Computed values

crystal	system	method	remark	result
amorphous SiO₂ with 1.4 × 10¹⁴ free OH groups/cm²	etch step (*O)SiF3 + HF(g) → *OH + SiF4(g) (HF breaking the last Si-O back bond; once the site has reacted with 2 HF), at the Si that starts bonded to F at 1.56, F at 1.57, F at 1.58 and O at 1.59 Å, whose 1.59 Å bond breaks, 1.45 nm² cell	r²SCAN+rVV10	one patch of a glass that a learned potential made; one site of one small amorphous model; the surface is metastable, as it has a lower form	change in the cell's outward dipole (after the step, with any gaseous product gone, from the surface before the step) 0.31 e Å
clean (0001) face of beta-Si₃N₄	etch step CH2F2(g) → CH2F (on 1 N) + F (on 1 Si) (CH2F2 breaking its C-F bond), 1.50 nm² cell	r²SCAN+rVV10	the surface is metastable, as it has a lower form	change in the cell's outward dipole (with the products adsorbed, from the surface before the step) -0.16 e Å
F/Si(100)-(2×1) with F-Si-Si-F dimers	etch step (*Si)SnF3 + HF(g) → *SiH + SnF4(g) (HF breaking the last Sn-Si back bond; once the site has reacted with 2 F2; Sn in place of the reacting Si atom), 1.18 nm² cell	r²SCAN+rVV10	may include the relief of strain in an etched pit	change in the cell's outward dipole (after the step, with any gaseous product gone, from the surface before the step) 0.27 e Å
slab of Ge(111) whose top-layer atoms are each capped with one H	etch step (*Ge)SiHF2 + HF(g) → *GeH + SiHF3(g) (HF breaking the last Si-Ge back bond), 1.25 nm² cell	r²SCAN+rVV10	-	change in the cell's outward dipole (at the transition state, from the surface before the step) -0.07 e Å; Hirshfeld charge of the reacting Ge atom (at the transition state) 0.01 e; Hirshfeld charge of the reacting Si atom (at the transition state) 0.45 e; Hirshfeld charge of the reacting F atom (at the transition state) -0.15 e; Hirshfeld charge of the reacting H atom (at the transition state) 0.04 e; change in the cell's outward dipole (after the step, with any gaseous product gone, from the surface before the step) 0.14 e Å